When PtSe4Ti (space group P2/m) is calculated with PBE+D3(BJ), the ρ is 7.468 g/cc, the average distance from each atom to its closest neighbor is 2.539 Å, the unit-cell edge length a is 5.641 Å, the cell length b is 3.645 Å, the lattice parameter c is 6.046 Å and the angle β between the conventional lattice vectors a and c is 91.62 deg.
When a sheet of GeBi2Te4 is calculated with PBEsol, the calculated smallest valence-to-conduction band gap at the same k-point is 1.173 eV.
We ran PBE on HfSi2W (space group Pmmm) (at a pressure of 3 GPa) and found that its density of states within about 0.2 eV of the Fermi energy is 0.532 states/eV per atom and its avg. Fermi velocity vF is 5.377 10⁵ m/s.
When Cd3Ga2O8Sn (space group Cm) (ε_biax = -2% in the (100) plane) is calculated with PBE+D3(BJ), the electron effective mass is 0.13 m₀.